monoclinic InAlO$_{3}$(001) slab (C2/m, No. 12), slab thickness = 5.9 Å by DFT (PBE) => ionization potential (IP) 6.4 eV
Cs2RbSn3I9 (P-3m1) by PET-OMAD-S (machine-learned potential) => formation energy from the elements -1.1 eV atom⁻¹
hexagonal ordered In$_{0.25}$Al$_{0.75}$(0001) slab (P6$_{3}$/mmc, No. 194), slab thickness = 7.7 Å by AM05 => computed VBM–CBM gap 0.0 eV
rhombohedral Sn$_{2}$ZrTiO$_{6}$ (R3m, No. 160) by revPBE+U => K$_{0}$ 92 GPa
hexagonal MnRu$_{3}$ (P6$_{3}$/mmc, No. 194), neutral point defect Ru$_{Mn}$, 24-atom supercell by DFT (PBEsol) => average outward displacement of the defect's nearest neighbors 0.022 Å, maximum host-atom displacement 0.027 Å
AgCuIn$_{4}$, (100) surface slab, ~10 Å thick, outermost In replaced by Pd by DFT (r2SCAN) (remark: doubtful) => D(E) averaged from about 0.2 eV below to about 0.2 eV above E$_{F}$ 0.280 states/eV per atom
SnSiGe8C2 (Cm) by PET-OMat-S (machine-learned potential) (remark: doubtful: the cell and its end members may not have kept one structure) => mixing energy relative to SnGe$_{4}$C and SiGe$_{4}$C in the Cm structure -56.95 meV/atom
TaWS3Se (P3m1) by r2SCAN+D3(BJ) => D(E) averaged from about 0.4 eV below to about 0.4 eV above E$_{F}$ 0.322 states/eV per atom